| formula | symmetry | system | functional | WF [eV] |
|---|---|---|---|---|
| Sr15Ba(001) slab | P4/mmm, tetragonal | terminated by 2 Sr, with BaSr beneath | r2SCAN meta-GGA | 2.51 |
| Ir3Y5(0001) slab | P6_3/mcm, hexagonal | Y3Ir3-terminated, with 2 Y beneath | r2SCAN meta-GGA | 3.36 |
| Fe9Co7 | Pm-3m | (111) surface, ending in FeCo3 over 4 Fe | r2SCAN meta-GGA | 3.88 |
| InTe5(001) slab | Cm, monoclinic | terminated by half a layer of Te, with Te, Te and Te beneath | r2SCAN+rVV10 | 4.80 |
| RuNbP(001) slab | Pnma, orthorhombic | Ru-terminated, with P beneath | r2SCAN meta-GGA | 4.11 |
| TiHf3N4(01-18) slab | R-3m, rhombohedral | TiHf3N4-terminated, with TiHf3N4 beneath | r2SCAN meta-GGA | 2.23 |
| Sc8Te3(20-1) slab | C2/m, monoclinic | terminated by Te (out of ScTe), with ScTe beneath | r2SCAN meta-GGA | 3.75 |
| IrRhMg4Ge2(0001) slab | P-6m2, hexagonal | Mg-terminated, with IrGe beneath | r2SCAN meta-GGA | 2.72 |
| B2 MoW(100) slab | - | terminated by half a layer of Mo, with W beneath | r2SCAN meta-GGA | 2.94 |
| Ti6O(0001) slab | P-31m, trigonal | O-terminated, with 3 Ti beneath | r2SCAN meta-GGA | 4.00 |
| Ti2B3 | Cmcm | (010) surface, ending in Ti over B | r2SCAN meta-GGA | 3.77 |
| Al2Ti5C3 MAX phase(01-12) slab | - | Al-terminated, with C beneath | r2SCAN meta-GGA | 4.26 |